MoO₂Cl₂ adsorbed on Mo(321) already carrying 10.8 O adatoms per square nanometre, supercell area of 1.11 nm²; r2SCAN+rVV10//rev-vdW-DF2 (remark: the same calculation in rev-vdW-DF2 missed its lab check on clean surfaces; the layer rearranges into a higher form than its reference, and a lower one may exist; an adsorbed state may be short-lived; it may split as it lands); coverage-induced change in adsorption energy from the clean surface (positive if weaker): 3.73 eV